{"formula": "Rh2MgIn", "sg": "P4/mmm", "xc": "HSE06", "computed band gap [eV]": 0.00}